H-free amorphous silicon oxycarbide with 9 at.% C (Si42C10O64 model), reaction Si-O + HBr → Si-Br + H-O of one molecule with one Si-O bond, at one 1.63 Å bond picked as typical, with the attacked Si bonded to 4 O, and the leaving O to 2 Si at an angle of 134° to the bond | r²SCAN+rVV10 (remark: the glass is a bond-switching model) | zero-point correction to the energy of the molecule beside the bond before it reacts (relative to the free gas and the empty glass): 0.04 eV
organosilicate glass (SiCOH) with one methyl group to three Si (modelled as Si30C10O55H30), reaction Si-O + CH3OH → Si-OCH3 + H-O of one molecule with one Si-O bond, at one 1.63 Å bond picked for a low product, with the attacked Si bonded to 3 O and 1 C, and the leaving O to 2 Si at an angle of 151° to the bond | r²SCAN+rVV10 (remark: the glass is a bond-switching model) | zero-point correction to the energy of the molecule beside the bond before it reacts (relative to the free gas and the empty glass): 0.09 eV | zero-point correction to the transition-state energy (relative to the free gas and the empty glass): -0.01 eV | zero-point correction to the reaction energy (from the free gas and the empty glass): 0.05 eV
amorphous phase of La2Si2O7, reaction Si-O + NH3 → Si-NH2 + H-O of one molecule with one Si-O bond, at one 1.71 Å bond picked as typical, with the attacked Si bonded to 4 O, and the leaving O to 2 Si and 1 La at angles of 88° and 127° to the bond | r²SCAN+rVV10 (remark: a learned potential made the glass; other bonds change too; includes a lasting rearrangement of the glass) | zero-point correction to the energy of the molecule beside the bond before it reacts (relative to the free gas and the empty glass): 0.19 eV | zero-point correction to the reaction energy (from the free gas and the empty glass): 0.09 eV
amorphous phase of GeS2, reaction S-S + HCl → S-Cl + H-S of one molecule with one S-S bond, at one 2.06 Å bond picked as typical, with the attacked S bonded to 1 S and 1 Ge, and the leaving S to 1 S and 1 Ge at an angle of 95° to the bond | r²SCAN+rVV10 (remark: a learned potential made the glass) | zero-point correction to the energy of the molecule beside the bond before it reacts (relative to the free gas and the empty glass): 0.04 eV | zero-point correction to the reaction energy (from the free gas and the empty glass): 0.05 eV
B- and P-doped silica glass with B:P:Si = 3:2:14 (simulated as Si28B6P4O75), reaction Si-O + HBr → Si-Br + H-O of one molecule with one Si-O bond, at one 1.62 Å bond picked for a low transition state, with the attacked Si bonded to 4 O, and the leaving O to 1 B and 1 Si at an angle of 123° to the bond | r²SCAN+rVV10 (remark: the glass is a bond-switching model) | zero-point correction to the energy of the molecule beside the bond before it reacts (relative to the free gas and the empty glass): 0.05 eV
amorphous phase of GeSe, reaction Ge-Ge + H2 → Ge-H + H-Ge of one molecule with one Ge-Ge bond, at one 2.5 Å bond picked for a low product, with the attacked Ge bonded to 3 Se and 1 Ge, and the leaving Ge to 4 Ge at angles of 82°, 107° and 112° to the bond | r²SCAN+rVV10 (remark: a learned potential made the glass) | zero-point correction to the energy of the molecule beside the bond before it reacts (relative to the free gas and the empty glass): 0.10 eV | zero-point correction to the transition-state energy (relative to the free gas and the empty glass): 0.06 eV | zero-point correction to the reaction energy (from the free gas and the empty glass): 0.13 eV
amorphous phase of As2Se3, reaction Se-Se + H2O → Se-OH + H-Se of one molecule with one Se-Se bond, at one 2.36 Å bond picked for a low transition state, with the attacked Se bonded to 1 Se and 1 As, and the leaving Se to 1 Se and 1 As at an angle of 99° to the bond | r²SCAN+rVV10 (remark: a learned potential made the glass) | zero-point correction to the energy of the molecule beside the bond before it reacts (relative to the free gas and the empty glass): 0.05 eV | zero-point correction to the reaction energy (from the free gas and the empty glass): -0.01 eV
amorphous SnO2, reaction Sn-O + NH3 → Sn-NH2 + H-O of one molecule with one Sn-O bond, at one 2.01 Å bond picked for a low transition state, with the attacked Sn bonded to 6 O, and the leaving O to 3 Sn at angles of 132° and 138° to the bond | r²SCAN+rVV10 (remark: a learned potential made the glass; other bonds change too) | zero-point correction to the energy of the molecule beside the bond before it reacts (relative to the free gas and the empty glass): 0.15 eV